According to DFT (PBE), AlCoNiTi in P4mm (remark: doubtful) has a c-axis Drude plasma frequency of 3.672 eV.
According to DFT (PBE), PdCo in R-3m has a c-axis Drude plasma frequency of 5.987 eV, a ρ × λ (directional average) of 6.548 10⁻¹⁶ Ω m², a product of resistivity and electron mean free path in the ab plane of 5.979 10⁻¹⁶ Ω m² and a ρ0 × λ (∥ c) of 8.088 10⁻¹⁶ Ω m².